formula	symmetry	system	functional	remark	result
ScAl<sub>2</sub>N<sub>3</sub>	P6<sub>3</sub>mc	-	HSE	-	calculated largest energy gap near the Fermi level 4.543 eV; calculated energy of the lowest unoccupied state relative to the highest occupied state 4.543 eV
Fe<sub>3</sub>Ge<sub>2</sub>	P-6m2	-	GGA-PBEsol	-	cell volume per atom 13 Å³ per atom
InGaO<sub>3</sub> (0001)	R-3	t<sub>film</sub> = 19.1 Å	GGA-PBEsol	-	IP 6.2 eV
PbBrI	P3m1	sheet, 4-layer stack	DFT-LDA	doubtful	E<sub>vac</sub> − E<sub>CBM</sub> 5.0 eV
WMoSi4	-	(100) film, about 8 Å thick ({001} on the underlying tetragonal axes), with As for the outermost Si	GGA-PBE	-	WF 4.8 eV
AuScSSe	P3m1	-	rSCAN	doubtful: so small a gap may close between the k-points	calculated band gap 0.1 eV
α-Ga2O3	R-3c	(0001) surface, 9.1 Å film	GGA-PBE	-	average nearest-neighbor distance ⟨d<sub>NN</sub>⟩ 1.900 angstrom; extent of the slab's atomic coordinates along the surface normal 6.976 angstrom; smallest interatomic separation 1.798 angstrom
NaAlGe	P4/nmm	neutral vacancy on the sodium sublattice, supercell size: 24 atoms, reference: pure elements	GGA-PBE	-	E<sub>f</sub> 0.8 eV
Al3AsSb2	Imm2	(010) surface, 19.1 Å film	rSCAN	-	IP 5.2 eV
Cu<sub>3</sub>TaSe<sub>2</sub>S<sub>2</sub>	Cmm2	-	DFT-LDA	doubtful: it includes the strain energy of another functional's geometry	mixing enthalpy with respect to P-43m Cu<sub>3</sub>TaSe<sub>4</sub> and P-43m Cu<sub>3</sub>TaS<sub>4</sub> -5.716 meV atom⁻¹
HfSnSe<sub>3</sub>Te	Cm	-	WC	-	density of electronic states g(E) within roughly 0.2 eV on either side of the Fermi level 0.285 states/eV per atom
B2 AuMg (110)	Pm-3m	t<sub>film</sub> = 4.6 Å	PET-OMat-S (machine-learned potential)	-	surface energy 0.8 J m⁻²
Co<sub>2</sub>PtNi	Pmmm	neutral nickel on the cobalt site, supercell size: 32 atoms, reference: pure elements	GGA-PBEsol	-	E<sub>f</sub> 0.0 eV
TaMo<sub>2</sub> (100)	Fmmm	t<sub>film</sub> = 7.9 Å	r2SCAN+SOC	-	density of electronic states g(E) within roughly 0.2 eV on either side of the Fermi level 1.059 states/eV per atom
KSnAs (10-10)	P6<sub>3</sub>mc	t<sub>film</sub> = 3.6 Å	GGA-PBEsol	-	surface energy 0.4 J m⁻²
AgAlSSe (010)	Cc	t<sub>film</sub> = 4.1 Å	HSE	-	E<sub>vac</sub> − E<sub>CBM</sub> 3.2 eV